{"compound": "hexagonal Pb6Mn9La2Tb", "space_group": "P6/mmm", "method": "DFT-PBE", "remark": "4f levels left out", "theoretical k-mesh bandgap (can be wider than the actual bandgap, values under 0.1 eV given as 0) [eV]": 0.00}
{"compound": "monoclinic Zn2MgTe3", "space_group": "Cm", "system": "uniaxially strained by +1% along [100]", "method": "DFT-r2SCAN", "longest Mg–X distance (X = first-shell neighbor) [Å]": 2.800, "mean transverse strain ε_trans [%]": -0.307}
{"compound": "ZrTe2", "system": "sheet, +1% uniaxial strain along a shortest lattice vector, other dimensions held", "method": "DFT-PBEsol", "DOS within ~0.2 eV of EF [states/eV per atom]": 0.331, "strain energy Es [meV per atom]": 0.605, "uniaxial stress as force per unit width (positive for tension) [N/m]": 0.485}
{"compound": "monoclinic Pt2GeSi", "space_group": "P2_1/m", "method": "DFT-r2SCAN", "DOS within ~0.2 eV of EF [states/eV per atom]": 0.245}
{"compound": "AlBP2", "space_group": "R3m", "method": "MS2", "cell volume per atom [Å³/atom]": 15.9}
{"compound": "rhombohedral GeGa2Te4", "space_group": "R-3m", "method": "DFT (LDA)", "DOS within ~0.2 eV of EF [states/eV per atom]": 0.475}
{"compound": "In2Al4NP5", "space_group": "Cm", "system": "+1.5% uniaxial strain along [100], other dimensions held", "method": "PET-OMat-S (machine-learned potential)", "strain energy Es [meV per atom]": 2.076, "applied uniaxial stress (σ > 0 for tension) [GPa]": 2.158}
{"compound": "In2Ga5P7", "space_group": "R3m", "system": "-0.75% biaxial strain in the (0001) plane", "method": "DFT-PBE", "hole eff. mass (directional harmonic avg.) [m_0]": 0.224, "strain energy Es [meV per atom]": 1.366, "mean biaxial stress (tension positive) [GPa]": -1.215}